First-principles data

Within DFT (PBEsol), Ru_i diffusion in theta-Al2O3 (path: the lowest for long-range travel along one line, charge +1) (remark: the supercell may bias an open shell's anisotropy; not checked against measurements) is found to have a lowest principal value of the elastic dipole difference, saddle point minus orientation-averaged ground state (positive = expansive) of -0.7 eV, a middle principal value of the elastic dipole difference between the transition state and the orientational average of the ground state, positive for expansion of 1.9 eV and a maximum eigenvalue of the elastic dipole difference P_saddle − ⟨Pgs⟩, with ⟨ ⟩ the average over orientations (positive = expansive) of 7.4 eV.

Within DFT (PBEsol), tantalum-vacancy-assisted migration of tantalum-site tungsten in B1 TaC (path: the lowest for long-range travel) (remark: a rival form or path lies close; not checked against measurements) is found to have a lowest principal value of the elastic dipole difference, saddle point minus orientation-averaged ground state (positive = expansive) of -0.3 eV, a middle principal value of the elastic dipole difference between the transition state and the orientational average of the ground state, positive for expansion of 11.0 eV and a maximum eigenvalue of the elastic dipole difference P_saddle − ⟨Pgs⟩, with ⟨ ⟩ the average over orientations (positive = expansive) of 35.8 eV.

Cu migration by the interstitial mechanism in CaF2 (Fm-3m) (path: the lowest for long-range travel, charge +2) was studied in DFT (PBEsol) (remark: a rival form or path lies close; the supercell may bias an open shell's anisotropy; not checked against measurements), where its lowest principal value of the elastic dipole difference, saddle point minus orientation-averaged ground state (positive = expansive) equals 1.5 eV, its middle principal value of the elastic dipole difference between the transition state and the orientational average of the ground state, positive for expansion equals 6.3 eV and its maximum eigenvalue of the elastic dipole difference P_saddle − ⟨Pgs⟩, with ⟨ ⟩ the average over orientations (positive = expansive) equals 10.9 eV.

K_i diffusion in alpha-quartz GeO2 (P3121) (path: the lowest for long-range travel along one line, charge +1) was studied in r2SCAN meta-GGA (remark: not checked against measurements), where its lowest principal value of the elastic dipole difference, saddle point minus orientation-averaged ground state (positive = expansive) equals -6.1 eV, its middle principal value of the elastic dipole difference between the transition state and the orientational average of the ground state, positive for expansion equals 1.2 eV and its maximum eigenvalue of the elastic dipole difference P_saddle − ⟨Pgs⟩, with ⟨ ⟩ the average over orientations (positive = expansive) equals 6.3 eV.

Within r2SCAN meta-GGA, Br migration by the interstitial mechanism in cubic BAs (F-43m) (path: the lowest for long-range travel, charge +1) (remark: an unconfirmed saddle; not checked against measurements) is found to have a lowest principal value of the elastic dipole difference, saddle point minus orientation-averaged ground state (positive = expansive) of -7.7 eV, a middle principal value of the elastic dipole difference between the transition state and the orientational average of the ground state, positive for expansion of -5.9 eV and a maximum eigenvalue of the elastic dipole difference P_saddle − ⟨Pgs⟩, with ⟨ ⟩ the average over orientations (positive = expansive) of 16.0 eV.

Mo_i diffusion in zinc-blende GaAs (F-43m) (path: the lowest for long-range travel, charge 0) was studied in r2SCAN meta-GGA (remark: a change of spin could lower the barrier; this method missed its lab check), where its lowest principal value of the elastic dipole difference, saddle point minus orientation-averaged ground state (positive = expansive) equals 4.4 eV, its middle principal value of the elastic dipole difference between the transition state and the orientational average of the ground state, positive for expansion equals 9.9 eV and its maximum eigenvalue of the elastic dipole difference P_saddle − ⟨Pgs⟩, with ⟨ ⟩ the average over orientations (positive = expansive) equals 11.1 eV.

B_i diffusion in wurtzite BeO (P63mc) (path: the lowest for long-range travel, charge +3) was studied in r2SCAN meta-GGA (remark: depends on the cell's size; not checked against measurements), where its lowest principal value of the elastic dipole difference, saddle point minus orientation-averaged ground state (positive = expansive) equals 6.9 eV, its middle principal value of the elastic dipole difference between the transition state and the orientational average of the ground state, positive for expansion equals 10.8 eV and its maximum eigenvalue of the elastic dipole difference P_saddle − ⟨Pgs⟩, with ⟨ ⟩ the average over orientations (positive = expansive) equals 13.3 eV.

Ru_i diffusion in anatase TiO2 (path: the lowest for long-range travel, charge +2) was studied in r2SCAN meta-GGA (remark: not checked against measurements), where its lowest principal value of the elastic dipole difference, saddle point minus orientation-averaged ground state (positive = expansive) equals -5.3 eV, its middle principal value of the elastic dipole difference between the transition state and the orientational average of the ground state, positive for expansion equals -0.5 eV and its maximum eigenvalue of the elastic dipole difference P_saddle − ⟨Pgs⟩, with ⟨ ⟩ the average over orientations (positive = expansive) equals 8.9 eV.

Within r2SCAN meta-GGA, scandium-vacancy-assisted migration of scandium-site yttrium in cubic Sc2O3 (path: the lowest for long-range travel along one line, charge -3) (remark: a rival form or path lies close; not checked against measurements) is found to have a lowest principal value of the elastic dipole difference, saddle point minus orientation-averaged ground state (positive = expansive) of -10.2 eV, a middle principal value of the elastic dipole difference between the transition state and the orientational average of the ground state, positive for expansion of 0.5 eV and a maximum eigenvalue of the elastic dipole difference P_saddle − ⟨Pgs⟩, with ⟨ ⟩ the average over orientations (positive = expansive) of 11.6 eV.

Within HSE06 hybrid DFT, Sb migration by the interstitial mechanism in HfSiO4 (I41/amd) (path: the lowest for long-range travel along one line, charge -1) (remark: a rival form or path lies close; not checked against measurements) is found to have a lowest principal value of the elastic dipole difference, saddle point minus orientation-averaged ground state (positive = expansive) of -10.7 eV, a middle principal value of the elastic dipole difference between the transition state and the orientational average of the ground state, positive for expansion of 0.7 eV and a maximum eigenvalue of the elastic dipole difference P_saddle − ⟨Pgs⟩, with ⟨ ⟩ the average over orientations (positive = expansive) of 7.9 eV.

Oxygen-vacancy-assisted migration of oxygen-site sulfur in cubic Y2O3 (Ia-3) (path: the lowest for long-range travel, charge +2) was studied in HSE06 hybrid DFT (remark: a rival form or path lies close; not checked against measurements), where its lowest principal value of the elastic dipole difference, saddle point minus orientation-averaged ground state (positive = expansive) equals -10.1 eV, its middle principal value of the elastic dipole difference between the transition state and the orientational average of the ground state, positive for expansion equals 7.4 eV and its maximum eigenvalue of the elastic dipole difference P_saddle − ⟨Pgs⟩, with ⟨ ⟩ the average over orientations (positive = expansive) equals 11.1 eV.

Within RPBE, tungsten-vacancy-assisted migration of tungsten-site tantalum in bcc W (path: the lowest for long-range travel) (remark: the same calculation in PBEsol missed its lab check) is found to have a lowest principal value of the elastic dipole difference, saddle point minus orientation-averaged ground state (positive = expansive) of -4.4 eV, a middle principal value of the elastic dipole difference between the transition state and the orientational average of the ground state, positive for expansion of 4.1 eV and a maximum eigenvalue of the elastic dipole difference P_saddle − ⟨Pgs⟩, with ⟨ ⟩ the average over orientations (positive = expansive) of 5.0 eV.

Within HSE06 hybrid DFT, Ru_i diffusion in diamond (C) (path: the lowest for long-range travel, charge 0) (remark: a change of spin could lower the barrier; a rival form or path lies close; the same calculation in r2SCAN missed its lab check) is found to have a lowest principal value of the elastic dipole difference, saddle point minus orientation-averaged ground state (positive = expansive) of -27.3 eV, a middle principal value of the elastic dipole difference between the transition state and the orientational average of the ground state, positive for expansion of 8.7 eV and a maximum eigenvalue of the elastic dipole difference P_saddle − ⟨Pgs⟩, with ⟨ ⟩ the average over orientations (positive = expansive) of 25.3 eV.